Computed values

- Cs2Ba2Cl3Br3 (space group Pmm2), lattice parameters set to Cs2Pb2Cl3Br3 values: r2SCAN mean distance to the nearest neighbour 3.063 Å, mean distance from the Ba site to its 6 nearest neighbours 2.972 Å
- VSi5C6 (space group P3m1), ferromagnetically ordered: r2SCAN density of states within about 0.4 eV of the Fermi level 0.105 states/eV per atom, spin polarisation near the Fermi level 72.19 %, largest spin moment on one atom 0.777 μB
- LaTaO4 (space group P-4m2): PBE (remark: doubtful) electron effective mass 0.86 electron masses
- Ca6MgTl (space group R-3m), -1.5% (0001) biaxial strain: rev-vdW-DF2 density of states within about 0.2 eV of the Fermi level 0.790 states/eV per atom